GAM gives SrRu2O6 (No. 162) (+0.8% equibiaxial strain in (10-10)) an E_strain of 0.468 meV per atom and a mean biaxial stress (tension positive) of 0.954 GPa.
PET-OMAD-S (machine-learned potential) gives Zn2SnSiAs4 (No. 121) (-0.8% equibiaxial strain in (001)) an E_strain of 0.800 meV per atom and a mean biaxial stress (tension positive) of -0.717 GPa.
r2SCAN+D3(BJ)-ATM predicts that chalcopyrite CuAlTe2 (-1.5% equibiaxial strain in (100)) has an E_strain of 3.001 meV per atom and a mean biaxial stress (tension positive) of -1.201 GPa.
PBEsol+D3 gives Ga2AlNP2 (No. 156) (+1% equibiaxial strain in (0001)) an E_strain of 2.189 meV per atom and a mean biaxial stress (tension positive) of 1.947 GPa.
r2SCAN+rVV10 gives HgTe (F-43m) (+1% uniaxial strain along [111]) an E_strain of 0.534 meV per atom and a tension-positive uniaxial stress of 0.508 GPa.
LDA gives Mg4GeSe5 (No. 87) (+0.5% equibiaxial strain in (001)) an E_strain of 0.458 meV per atom and a mean biaxial stress (tension positive) of 0.793 GPa.
GGA-PBEsol predicts that Sr4Ti3O10 (I4/mmm) (+0.8% biaxial strain in the (110) plane) has an E_strain of 1.582 meV per atom and a mean biaxial stress (tension positive) of 2.510 GPa.
r²SCAN predicts that wurtzite BeS (+1.5% equibiaxial strain in (11-20)) has an E_strain of 4.325 meV per atom and a mean biaxial stress (tension positive) of 3.244 GPa.